formula & space group & functional & result \\
\hline
Fe(SO$_4$)$_2$ & C2/m & r2SCAN+U+rVV10 & μ_Fe 4.04 μB \\
CrTa$_2$O$_6$ & P4$_2$/mnm & r2SCAN+U & μ_Cr 2.83 μB; μ_Ta 0.14 μB \\
ScCrO4 & I41/amd & DFT (r2SCAN) & μ_Cr 0.80 μB \\
ZrMn$_4$Al$_8$ & I4/mmm & DFT (r2SCAN) & μ_Zr -0.33 μB; μ_Mn 2.66 μB \\
Ni$_2$FeO$_4$ & Fd-3m & DFT (r2SCAN) & μ_Ni -1.17 μB; μ_Fe 3.55 μB; μ_O 0.10 μB \\
schreibersite (triiron phosphide) & - & DFT (r2SCAN) & μ_P -0.08 μB \\
HfTa$_2$Te$_6$ & C2/m & r2SCAN+rVV10 & μ_Ta 0.19 μB \\
GdPtAs & P63/mmc & DFT (r2SCAN) & μ_Pt -0.05 μB; μ_As -0.04 μB \\
iron(II) perrhenate & C2/m & r2SCAN+U+rVV10 & μ_Fe 3.47 μB \\
RuCl₂F & Immm & r2SCAN+rVV10 & μ_Ru 0.60 μB; μ_F 0.10 μB \\
Y2Fe2O7 & Fd-3m & DFT (r2SCAN) & μ_Fe 3.36 μB \\
TaSeS & P-3m1 & r2SCAN+rVV10 & μ_Ta 0.34 μB; μ_S 0.04 μB \\
Ca$_2$CoRhO$_6$ & P-1 & DFT (r2SCAN) & μ_Co 0.47 μB; μ_Rh 0.62 μB \\
LiV$_2$O$_4$ spinel & - & DFT (r2SCAN) & μ_V 1.17 μB \\
CuNiF$_5$ & P-1 & DFT (r2SCAN) & μ_Cu 0.54 μB; μ_Ni 1.20 μB \\
3R-niobium diselenide & - & r2SCAN+rVV10 & μ_Nb 0.54 μB \\
Co3C & Pnma & DFT (r2SCAN) & μ_C -0.06 μB \\
Cu3MgFe2O8 & R-3m & DFT (r2SCAN) & μ_Cu -0.80 μB; μ_Fe 3.49 μB \\
ZnNi$_2$O$_4$ & I4$_1$/a & DFT (r2SCAN) & μ_Ni 0.86 μB; μ_O 0.05 μB \\
CuMnCrO$_4$ & Imma & r2SCAN+U & μ_Cu -0.34 μB; μ_Mn 3.17 μB; μ_Cr 2.44 μB \\
CoMn$_2$O$_6$ & P-31m & r2SCAN+U+rVV10 & μ_Co 1.17 μB; μ_Mn 2.68 μB; μ_O -0.07 μB \\
Fe$_3$S & I-4 & DFT (r2SCAN) & μ_S 0.10 μB \\
Ca$_2$NiNbO$_6$ & P2$_1$/m & r2SCAN+U & μ_Ni 1.26 μB \\
EuSb₂F₁₂ & C2 & r2SCAN+rVV10 & μ_Eu 6.67 μB \\